First-principles data

With r2SCAN+rVV10, we obtain for an O atom (bonded to C, and to 3 Co of the surface) of intact adsorbed acetone on clean (0001) surface of cobalt (surface coverage 1.19 nm⁻²) a bond length O-C of 1.37 Å, a shortest bond length O-Co (to the surface) of 2.02 Å, a longest bond length O-Co (to the surface) of 2.06 Å and a height above the adsorbate-free surface's top heavy atom of 1.5 Å.
With r2SCAN with semicore states, we obtain for an O atom (bonded to 3 In and 1 Zn at 2.05 to 2.30 Å) in amorphous In-Zn oxide (In:Zn = 5:1) (defect-free, quenched sample 7) (remark: such values missed their lab check; a learned potential made the glass) a quadrupole coupling C_Q of ¹⁷O of -3.73 MHz.
Calculations on an O vacancy in amorphous In-Ga-Zn oxide (In:Ga:Zn = 3:1:2) (168-atom sample no. 3) with HISS (remark: a learned potential made the glass; not checked against measurements; corrected for the glass's own relaxation) yield a long-range migration barrier from the deepest site (charge +2) of 1.59 eV.
Calculations on the reaction Sn-O-H* + SiH(NMe2)3 → Sn-O-SiH(NMe2)2* + HNMe2 (next cycle's ligand exchange; following O-H* + SnCl4 → O-SnCl3* + HCl and then O-SnCl3* + H2O → O-SnCl2(OH)* + HCl and then O-SnCl2(OH)* + H2O → O-SnCl(OH)2* + HCl and then O-SnCl(OH)2* + H2O → O-Sn(OH)3* + HCl; the grafted Sn is bonded to one O and one OH of the surface) on α-cristobalite SiO₂(101) with a single-silanol density of 4.9 nm⁻² (in-plane supercell area of 1.63 nm²) with HSE06-D3(BJ)//r2SCAN+rVV10 (remark: the starting surface has a lower form) yield a lowest unoccupied level of the slab (after the step, with any gaseous product gone, relative to vacuum) of -1.30 eV.
Calculations on a Ga atom (bonded to 4 O; to 5 O without the defect; 3.54 Å from the defect) at interstitial H (charge +1; as a hydroxyl; nearest metals Ga at 2.4 Å, In at 2.6 Å, In at 2.7 Å, In at 2.8 Å and In at 3.1 Å) in amorphous indium gallium oxide with an atomic In:Ga ratio of 3:1 with DFT (r2SCAN) (remark: not checked against measurements; a learned potential made the glass; without the cell's charged background, about 0.2 eV higher per unit of positive charge; with the core hole its sign may differ) yield an initial-state Ga 1s binding-energy shift (relative to its element's mean in the defect-free film) of 0.32 eV and an initial-state Ga 1s binding-energy shift (relative to the same atom without the defect) of 0.17 eV.
With r2SCAN ΔSCF on r2SCAN+rVV10 geometries, we obtain for a Ga atom (bonded to 3 C, and to N of the surface) of intact adsorbed GaEt3 on clean c-TaN(100) with a distorted structure (surface coverage 0.65 nm⁻²) (remark: not checked against measurements; the thin slab distorts; the surface is metastable, as it has a lower form; the slab is probably too thin, so it may be 0.4 eV off) a core-level Ga 2p3/2 binding-energy shift (relative to Ga bonded to 3 C in gaseous GaEt3, after adding the adsorbate-free surface's work function) of -2.37 eV, an initial-state part of the Ga 2p3/2 shift (relative to Ga bonded to 3 C in gaseous GaEt3, after adding the adsorbate-free surface's work function) of -0.23 eV and a final-state (screening) part of the Ga 2p3/2 shift (relative to Ga bonded to 3 C in gaseous GaEt3, after adding the adsorbate-free surface's work function) of -2.14 eV.
Calculations on CHOH on Cp-precovered Ru(0001) (1.3 Cp/nm²) (in-plane cell area 1.59 nm²) with r2SCAN+rVV10//rev-vdW-DF2 (remark: the same calculation in rev-vdW-DF2 missed its lab check on clean surfaces; an adsorbed state may be short-lived; the clean surface's cell may differ in width) yield a change in adsorption energy from the clean surface (positive if weaker) of 0.02 eV.
With r2SCAN with semicore states, we obtain for an O atom (bonded to 3 Ga at 1.83 to 1.95 Å) (the 3rd highest in coupling of 3 such) in amorphous In-Ga oxide (In:Ga = 1:5) (defect-free, quenched sample 7) (remark: such values missed their lab check; a learned potential made the glass) a quadrupole coupling C_Q of ¹⁷O of 4.49 MHz.
Calculations on the etch step (*Ge)Ge(OH)3 + H2O(g) → *GeH + Ge(OH)4(g) (H2O breaking the last Ge-Ge back bond; once the site has reacted with 2 H2O) on Ge(100)-(2×1), with one H on each dimer atom (1.28 nm² cell) with transition-state theory on rev-vdW-DF2//r2SCAN+rVV10 (remark: r2SCAN+rVV10 missed its lab check on barriers) yield a log10 of the rate of crossing the barrier in s⁻¹ (from the gas at 1 Torr, per free site, 25 °C) of -17.9, a log10 of the rate of crossing the barrier in s⁻¹ (from the gas at 1 Torr, per free site, 250 °C) of -9.4, a log10 of the rate of crossing the barrier in s⁻¹ (from the gas at 1 Torr, per free site, 600 °C) of -4.8, a log10 of the rate constant of crossing the barrier in s⁻¹ (from the adsorbed state, 25 °C) of -14.4, a log10 of the rate constant of crossing the barrier in s⁻¹ (from the adsorbed state, 250 °C) of -3.2 and a log10 of the rate constant of crossing the barrier in s⁻¹ (from the adsorbed state, 600 °C) of 2.7.
Calculations on the band of the Hf-Cl stretch of Cl bonded to Hf (the lower in wavenumber of 2 such; one mode per cell) at the reacting site after the step O-HfCl3* + H2O → O-HfCl2(OH)* + HCl (earlier: HfCl4 binds at O-H and loses Cl as HCl) on OH-terminated amorphous HfO₂ (6.7 OH nm⁻²) (in-plane cell area of 1.2 nm²) with rev-vdW-DF2 (remark: one small patch, and a learned potential made the glass; the product may have lower forms) yield a mean length of the stretching bonds of 2.435 Å.
Calculations on an O atom (bonded to 4 Zn; 3.31 Å from the defect) at an O vacancy (charge 0; the missing O was bonded to 5 Zn; nearest metals Zn at 1.7 Å, Zn at 1.8 Å, Zn at 2.0 Å, Zn at 2.1 Å and Zn at 2.5 Å) in amorphous In-Zn oxide (In:Zn = 1:2) with LAK on r2SCAN geometries (remark: such values missed their lab check; a learned potential made the glass; it may ionize in a larger cell) yield a quadrupole coupling C_Q of ¹⁷O of 2.39 MHz.
Calculations on the clean m-WO₃(001) surface with an adsorbed Rh_2 cluster (adsorbed without reacting with the surface) with DFT (PBEsol) (remark: the same calculation in r2SCAN+rVV10 missed its lab check; an atom lies within the surface) yield an energy of the heaped or upright form less the flat-lying form of -0.19 eV.
Calculations on the aqueous cleavage of the Ge-H bond of Ge(GeH3)3-H (a cluster model of germanium) by NH2O⁻ (3 further explicit waters, etchant at 1 mol/L, an alternative to the lowest path found, associative path) with r2SCAN-D4/SMD//B3LYP-D4 (remark: this method missed its lab check; the vibrations don't confirm a saddle; ωB97M-V's barriers for Ge and SiGe are far above those from measured etch rates) yield a Gibbs energy barrier at 25 °C (largest rise from the reactants or any minimum reached first) of 112.3 kJ/mol.
With a collision-limit estimate on PBE0-D3(BJ), we obtain for the gas-phase reaction Sc(SiH3)3 → Sc(SiH3)2 + SiH3 (remark: not checked against measurements) a log10 of an upper bound on the high-pressure rate constant in s⁻¹ (200 °C) of -5.2, a log10 of an upper bound on the high-pressure rate constant in s⁻¹ (300 °C) of -1.1 and a log10 of an upper bound on the high-pressure rate constant in s⁻¹ (400 °C) of 1.7.
With harmonic transition-state theory on optB88-vdW//rev-vdW-DF2, we obtain for the reaction CH2CH* → CH2C* + H* on Ir(100) (remark: the same calculation in rev-vdW-DF2 missed its lab check on barriers) a log10 of the forward rate constant in s⁻¹ (200 °C) of 5.7, a log10 of the forward rate constant in s⁻¹ (300 °C) of 7.1, a log10 of the forward rate constant in s⁻¹ (400 °C) of 8.1 and a log10 of the backward rate constant in s⁻¹ (300 °C, per site at unit coverages) of 4.6.
Calculations on an F atom (bonded to 3 W of the surface; one of 2 alike) of reacted SF4 (split into S (on W) and 4 × F (on W)) on bare W(110) (coverage 0.88 per nm²) with RPBE ΔSCF on r2SCAN+rVV10 geometries (remark: not checked against measurements; other products may be lower) yield a core-level F 1s binding-energy shift (relative to F bonded to S in gaseous SF4, a mean over 4 such atoms, after adding the adsorbate-free surface's work function) of -4.13 eV.